Computed values

Crystal, Method, Remark, 0 K thermochemical limit for the reaction [eV]
dissociative electron attachment to gas-phase PCl₂(NCO) producing PCl₂⁻ and NCO, PBE0-D3(BJ)//ωB97X-D3(BJ), not checked against measurements, 2.05
gas-phase dissociative ionization e⁻ + ZrCpMe2 → ZrMe2 + Cp⁺ + 2 e⁻, PBE0-D3(BJ)//ωB97X-D3(BJ), not checked against measurements; a ground state's spin is unsure, 12.69
"ionizing electron–ZnCl₂(C₂H₄) collision in the gas phase that yields the ZnCl₂ cation, a neutral C₂H₄ fragment and 2 free electrons", r²SCAN-D4//ωB97X-D3(BJ), not checked against measurements, 11.61
Br⁺ fragment ion production via e⁻ + ZrCl₃Br → ZrCl₃ + Br⁺ + 2e⁻ in the gas phase, B2GP-PLYP-D3(BJ)//ωB97X-D3(BJ), not checked against measurements, 15.98
the gas-phase dissociative electron attachment e⁻ + AlH3(C2H4) → AlH3⁻ + C2H4, PBE0-D3(BJ)//ωB97X-D3(BJ), not checked against measurements, 0.01
gas-phase dissociative ionization e⁻ + AlH(OEt) → Al(OEt) + H⁺ + 2 e⁻, B2GP-PLYP-D3(BJ)//ωB97X-D3(BJ), not checked against measurements, 15.00
dissociative attachment process e + BH₂ → H⁻ + BH in the gas phase, r²SCAN-D4//ωB97X-D3(BJ), not checked against measurements, 3.25
the gas-phase ion-pair formation e⁻ + MnMe(CO)3 → Mn(CO)3⁺ + CH3⁻ + e⁻, ωB97M-V//ωB97X-D3(BJ), not checked against measurements; a ground state's spin is unsure, 8.31